Computed values

Within PBEsol, Sr₂CuCrO₃S (1 0 0) in P4/nmm (9.7 Å thick) is found to have a magnetic moment per atom of 0.38 μ_B/atom. Ag at the In position (Ag_In) in CoPdAu₂In in P3m1 (1 out of 6) was studied in r2SCAN (remark: doubtful), where its energy of substitution equals 1.06 eV. MnFe₅PtNi in Amm2 was studied in PET-OMat-S (machine-learned potential), where its cell volume per atom equals 12.5 Å^3/atom. A sheet of NbSn₃S₈ in C2/m (1 monolayer) was studied in rVV10, where its cleavage energy Ecl equals 0.36 J m⁻². AgInHfS₃ in Cmcm was studied in PBEsol, where its calculated smallest valence-to-conduction band gap at the same k-point equals 0.854 eV. The neutral C interstitial (Cᵢ) in YZr₂Ga₉ in P4/mmm (24-atom cell, chemical potentials of the pure elements) was studied in PBEsol, where its energy of formation equals 2.04 eV. Within r2SCAN, Zn substituting for Al in FePdAl2 in P4/mmm (1 in 16) is found to have an energy of substitution of 1.14 eV. Li at the Mg position (Li_Mg) in Mg₂Sc₆O in Fm3̄m (1 out of 8) was studied in AM05+U, where its D(E) averaged from about 0.4 eV below to about 0.4 eV above EF equals 1.205 states/eV per atom. The (10-10) surface of Zn3Se2Te in P63mc (7.1 Å film) was studied in r2SCAN, where its ionization energy equals 5.44 eV. Within r2SCAN, Ca₂CrN₃ (1 0 0) in P1̄ (14.1 Å thick) is found to have a calculated electronic band gap of 0.90 eV. Within HISS, Au at the Pt position (Au_Pt) in Nb₂Mn₃Pt in R3̄m (1 out of 4) is found to have a D(E) averaged from about 0.4 eV below to about 0.4 eV above EF of 0.554 states/eV per atom. A sheet of titanium trisulfide in Cmcm (layer count 2) was studied in HSE06+D3, where its effective mass of electrons equals 0.54 m₀. Within PBEsol, Fe at the Mn position (Fe_Mn) in CrMnAs in P4/nmm (1 out of 8) is found to have a lattice parameter a of 3.587 Å, a unit cell dimension c of 6.054 Å, a ⟨d⟩ from the doped site to its 9 NNs of 2.556 Å and a relative variation of the volume per atom of -0.203 %. Within r2SCAN, Al at the Zn position (Al_Zn) (site 2 of 3) in Mg₃Zn₃S₄Se₂ in P3m1 (1 out of 12) (remark: doubtful: the moment doesn't fit the electron count, so bands are partly filled on this k-mesh) is found to have a total spin magnetic moment of the cell of 0.556 μB and a largest single-site spin moment (m_max) of 0.051 μB. Within r2SCAN, the neutral Cl self-interstitial (Clᵢ) in argyrodite Li₆PO₅Cl (52-atom cell, chemical potentials of the pure elements) is found to have an energy of formation of 6.48 eV. MgCd₂HgSeTe₃ in P1 was studied in r2SCAN, where its crystal density equals 5.678 g/cm^3, its ⟨dNN⟩ equals 2.734 Å, its lattice parameter a equals 8.723 Å, its lattice parameter b equals 8.723 Å, its unit cell dimension c equals 9.082 Å and its mean nearest-neighbour (NN) distance of cadmium for a coordination number of 4 equals 2.787 Å. A sheet of germanium phosphide in P3̄m1 (layer count 2) was studied in LDA, where its cleavage energy Ecl equals 0.49 J m⁻². Within vdW-DF-cx, a neutral Ge vacancy in Mg2GeO4 in Fddd (28-atom cell, from the pure elements) (remark: doubtful: it includes the strain energy of another functional's geometry) is found to have an energy of formation of 10.20 eV. Te₆As₃P₅ in Pm was studied in v2-sregTM, where its D(E) averaged from about 0.4 eV below to about 0.4 eV above EF equals 0.207 states/eV per atom. VIrAl2 in Fm-3m was studied in PBEsol, where its isotropic Poisson ratio (VRH) equals 0.276, its vL (polycrystal) equals 5.958 km/s, its S-wave velocity of the polycrystalline material equals 3.312 km/s and its elastic-constant Debye temperature TD equals 457.8 K. Within optB86b-vdW, Mg₃Ga in Pm3̄m (remark: doubtful: it includes the strain energy of another functional's geometry) is found to have a ΔEf of -0.08 eV atom⁻¹. Within r2SCAN, Sr₂GeAs₂ in P2₁/c is found to have a calculated electronic band gap of 0.72 eV. LiLaSn₂ in Cmcm was studied in r²SCAN+SOC (remark: doubtful: it includes the strain energy of another functional's geometry), where its ΔEf equals -0.72 eV atom⁻¹. Within HSE03, a neutral La vacancy (V_La) in La₂RuPt₃As₄ in P4̄m2 (30-atom simulation cell) is found to have a D(E) averaged from about 0.4 eV below to about 0.4 eV above EF of 0.428 states/eV per atom.